Computed values

Task: estimate the r²SCAN+rVV10 result for the etch step (*NH)Si(CH3)3 + HF(g) + H2O(g) → *NH2 + H2O(g) + SiF(CH3)3(g) (HF breaking the last Si-N back bond, with H2O as the proton's relay) on α-cristobalite SiO2 cut along the (101) plane and hydroxylated to 4.9 Q³ Si–OH groups per nm² (1.63 nm² cell) (remark: this method missed its lab check on barriers; a better way to the gas may need less).
Answer: overall reaction barrier, taken as the greatest climb from any state to a later one on the energy profile including desorption 1.24 eV

Task: estimate the PBEsol on r²SCAN geometries result for Co in an interstitial position (Co_{i}) in iridium oxide (IrO2) in P4_2/mnm (remark: not checked against measurements).
Answer: solution energy of Co relative to bulk Co 2.76 eV

Task: estimate the PBEsol ΔSCF on r²SCAN+rVV10 geometries result for a Mo atom (bonded to 2 O and 2 Cl, and to O of the surface) of intact adsorbed MoO2Cl2 on monoclinic HfO2(001) hydroxylated to 7.6 bridged OH groups/nm² (coverage 0.95 per nm²) (remark: not checked against measurements; less sure, as electrons probably drifted into a level that the hole pulls down; less sure for a transition metal in a compound).
Answer: Mo 3d5/2 binding energy shift with respect to Mo bound to 2 O and 2 Cl atoms in gaseous MoO2Cl2 -1.77 eV

Q: What does r2SCAN give for Ti-substituted R3m InGaZnO4 (Zn-site fraction 4%, dopant density 4.9×10²⁰ cm⁻³) (crystal with Ga and Zn in separate layers, periodic array of neutral dopants, at the undoped r2SCAN lattice, no spin-orbit coupling) (remark: the same calculation in HSE06 missed its lab check)?
A: The calculated ΔEg (undoped host, same electron density, jellium background) is -0.002 eV, the absorption-edge upshift ΔE (undoped host + jellium, same electron concentration n) is 1.145 eV, the conductivity effective mass of the undoped host with an equal electron concentration in jellium is 0.413 m₀ and the unscreened ωp of the jellium-compensated pristine host at equal electron concentration is 1.81 eV.